Task: estimate the r²SCAN result for LiB13C2 (space group Imma).
Answer: net moment 0.00 μB/atom